Computed values

A-La2O3, Cu-on-La substitution, charge +1, spin 1/2, about C1 symmetry, nucleus: La with 7 O at 2.34 to 2.82 Å, 2.73 Å from the atom with the most spin by r2SCAN on HSE06 geometries (remark: a lower, rearranged state exists; the isotropic part lacks core polarization) → A_iso(¹³⁹La) -12.4 MHz, ¹³⁹La dipolar hyperfine term A_dip (A∥ = A_iso + 2A_dip) -1.09 MHz
monoclinic HfO2 (space group P21/c), La-N pair (La_Hf–N_O), charge -1, spin 1/2, on the O site with 4 Hf at a mean 2.20 Å, about C1 symmetry, nucleus: La with 6 O at 2.23 to 2.44 Å and 1 N at 2.42 Å, part of the defect, 2.42 Å from the atom with the most spin by hybrid DFT (HSE06) (remark: this charge is never the stable one; the isotropic part lacks core polarization) → A_iso(¹³⁹La) 165 MHz, ¹³⁹La dipolar hyperfine term A_dip (A∥ = A_iso + 2A_dip) 73.0 MHz